r²SCAN run on the Σ3 (112)[1-10] symmetric tilt grain boundary in fcc Cu (remark: this method missed its lab check) finished: grain boundary formation energy = 0.658 J/m2, interfacial excess volume per unit area = 0.10 angstrom
RPBE run on WC-type WC (11-25) twin boundary (remark: not checked against measurements) finished: grain boundary formation energy = 3.615 J/m2
GGA-PBEsol run on the (10-15)[1-210] symmetric tilt grain boundary in hcp Zr (remark: the same calculation in r2SCAN missed its lab check; may depend on the cell's size) finished: grain boundary formation energy = 0.654 J/m2
r²SCAN run on 83° (1 0 -1)/(-3 3 -2) asymmetric grain boundary in C11b WSi2 (remark: not checked against measurements) finished: GBE = 1.83 J/m2
r²SCAN run on asymmetric 41.0° grain boundary (1 -11 7)/(3 -3 1) (Σ57) in CsCl-type NiAl (remark: not checked against measurements) finished: GBE = 1.41 J/m2
r²SCAN run on asymmetric 92° grain boundary (1 1 1)/(-1 5 -4) in C49 ZrSi2 (remark: not checked against measurements; a lower structure may exist) finished: GBE = 1.25 J/m2
GGA-PBEsol run on Σ25 (430)[001] symmetric tilt grain boundary in CsCl-type RuAl (remark: not checked against measurements; may depend on the cell's size) finished: grain boundary formation energy = 1.487 J/m2
r²SCAN run on Σ25 (534)[11-2] symmetric tilt grain boundary in bcc W (remark: this method missed its lab check) finished: GBE = 2.561 J/m2, excess volume per unit interface area = 0.26 angstrom